Calculated properties

At the r²SCAN+rVV10 level, a full inhibitor layer of 1,2-ethanedithiol (bound by ethanedithiol + OH* → C2H5S2* + H2O) on amorphous HfO2 surface with an OH density of 6.7 nm⁻² (1.19 nm² cell, 3.3 molecules per nm²) (remark: one patch of a glass that a learned potential made; some protons have moved; the full layer is unfavourable at 200 °C and 100 Pa) shows an average length of the S–Hf bonds anchoring the molecules to the surface of 2.66 angstrom, a mean Bader charge of the largest adsorbed fragment of a molecule of -0.76 e and a Δμz of the cell relative to the uninhibited surface, with z along the outward normal and positive meaning positive end outward of -0.14 e Å.